DFT results

initially bare m-ZrO₂(1̄11) after adsorption of 3.0 HBr/nm², 1.33 nm² surface cell | RPBE//r2SCAN+rVV10 (remark: a rebuilt layer, which a real surface needn't reach) | E_vac(modified) − E_vac(unmodified), each relative to the potential deep in the slab 0.55 eV
asymmetric 70° (10 6̄ 4̄ 1)/(8 6̄ 2̄ 9̄) grain boundary in hcp Ru | DFT-r2SCAN | largest interstitial site radius, center to nearest nucleus 2.11 angstrom
sublimation 1/8 Li8(OtBu)8(s) → LiC4H9O(g), molecular crystal in the I4̄ structure, primitive cell of 1 formula unit | r2SCAN-D4//rev-vdW-DF2 (remark: the same calculation in rev-vdW-DF2 missed its lab check on differences between like compounds; the crystal's structure is less sure, from a coarse mesh) | sublimation energy at 0 K without ZPE 218.1 kJ mol⁻¹ | enthalpy of sublimation at 298 K 213.2 kJ mol⁻¹
AlN with 8.33% cation-site Ga doping in the layered-hexagonal (h-BN-type) phase, layers held planar, stress-free, Al₄₄Ga₄N₄₈ SQS supercell, one configuration | HSE06 on r2SCAN+rVV10 geometries (remark: not checked against measurements) | valence band offset relative to the wurtzite phase (anion-aligned) 1.14 eV | E_CBM − E_CBM(wurtzite), aligned at the anions 0.30 eV
the reaction cyclo[CH2CHCHCHCHCH]* → C6H6* + H* on Mo(110) | r2SCAN+rVV10//rev-vdW-DF2 (remark: not checked against measurements) | ΔEr (each adsorbed species calculated separately) -0.87 eV
a-InGaZnO₄ (low density, 4.75 g/cc), O atom (bonded to 1 In, 1 Ga and 1 Zn at 1.86 to 2.20 Å), quenched structure 8, no defects | LAK on r2SCAN geometries (remark: such values missed their lab check; a learned potential made the glass) | C_Q(¹⁷O) 4.13 MHz
the gas-phase reaction ZnHI → ZnH + I | a collision-limit estimate on ωB97M-V//PBE0-D3(BJ) (remark: not checked against measurements) | log₁₀ of the upper-bound high-pressure-limit rate coefficient in s⁻¹ at 200 °C -19.8 | log₁₀ of the upper-bound high-pressure-limit rate coefficient in s⁻¹ at 300 °C -13.6 | log₁₀ of the upper-bound high-pressure-limit rate coefficient in s⁻¹ at 400 °C -9.2
the gas-phase dissociative electron attachment e⁻ + WCl3(NH2) → WCl2(NH2) + Cl⁻ | r2SCAN-D4//ωB97X-D3(BJ) (remark: not checked against measurements) | thermodynamic threshold energy at 0 K 0.32 eV
aqueous cleavage of the Si-O bond of Si(OH)3-OSi(OH)3 (a cluster model of SiO2) by water (helped by NH4⁺), 3 additional explicit H₂O, etchant at 1 mol L⁻¹, associative reaction path | ωB97M-V/SMD//B3LYP-D4 (remark: this method missed its lab check) | electronic energy of INT3 (adduct) relative to the separated reactants -8.0 kJ mol⁻¹ | electronic energy of TS4 (Si–O bond cleavage) relative to the separated reactants -7.7 kJ mol⁻¹ | E_elec(PC) rel. to isolated reactants -50.7 kJ mol⁻¹
dissociation of adsorbed CH₂NH to adsorbed CHNH and H on Sc/Si-terminated ScSi(010) (unit cell with c < a < b) | RPBE//rev-vdW-DF2 | activation barrier relative to the adsorbed reactant 0.79 eV | saddle-point energy with respect to the gaseous reactant -0.36 eV
tetragonal (P42/nmc) Hf0.5Zr0.5O2 with Al on 12.5% of the cation sites and Ta on 12.5% of the cation sites, stress-free, one quasi-random Hf12Zr12Al4Ta4O64 cell | r2SCAN+rVV10 (remark: this method missed its lab check; the tetragonal cell is distorted, and is tetragonal only on average) | energy above the polar orthorhombic phase (Pca2_1) -7.0 meV per formula unit
amorphous Si3N4 with 4.3 NH2 and 4.3 NH per nm², reaction N-H* + SiMe3(NMe2) → N-SiMe3* + HNMe2 (first ligand exchange), 1.16 nm² cell | HSE06-D3(BJ)//r2SCAN+rVV10 (remark: not checked against measurements; its edge-sharing tetrahedra may be unusually reactive; one patch of a glass that a learned potential made) | ΔE_rxn from the separated reactants to the separated products -0.54 eV | reaction energy to the adsorbed product state, referenced to the separated reactants, before desorption -1.07 eV | product desorption energy 0.53 eV
In-site-doped In₂O₃ (Ia-3) with [Tl]/([Tl] + [In]) = 3.12% (9.5×10²⁰ cm⁻³), periodically repeated neutral dopants, site with 6 O neighbors and point symmetry 2, r2SCAN lattice constants of the pristine host, no SOC | LAK on r2SCAN geometries (remark: not checked against measurements; another form is close in energy, and other methods may prefer it) | impurity scattering potential for electrons (rms matrix element times cell volume) at q = 0.62 Å⁻¹ and 1.21 eV from the conduction band edge 92 eV Å³
amorphous In-Ga-Zn-O (In:Ga:Zn = 4:1:1), In atom (bonded to 6 O at 2.09 to 2.40 Å), quenched structure 3, no defects | HSE06 on r2SCAN geometries (remark: such values missed their lab check, which had only other elements; a learned potential made the glass) | ¹¹⁵In nuclear quadrupole coupling constant (C_Q) -125 MHz
gas-phase ion-pair formation e⁻ + Hdmae → (CH3)2NCH2CH2⁺ (rearranged) + OH⁻ + e⁻, parent molecule: 2-dimethylaminoethanol | B2GP-PLYP-D3(BJ)//ωB97X-D3(BJ) (remark: not checked against measurements) | thermodynamic threshold energy at 0 K 6.87 eV
YZn₅ in P6/mmm, geometry optimized at the r²SCAN level | LAK + Boltzmann transport with a constant mean free path (remark: not checked against measurements) | Δρ⊥/ρ0 (orbital, averaged over three axes, Bλ = 100 T·nm) 2.3 % | Δρ⊥/ρ0 (orbital, averaged over three axes, Bλ = 1000 T·nm) 47 % | longitudinal orbital magnetoresistance Δρ/ρ at Bℓ = 100 T nm, averaged over three axes 1.1 % | longitudinal orbital magnetoresistance Δρ/ρ at Bℓ = 1000 T nm, averaged over three axes 19 %